Simulation summary

sinhalite (AlMgBO4), (010)-oriented surface
functional: r²SCAN+rVV10
specific surface energy: 1.71 J/m2

KNa2Sb (Fm-3m), (111) surface
functional: r²SCAN
remark: may be polar
specific surface energy: 0.44 J/m2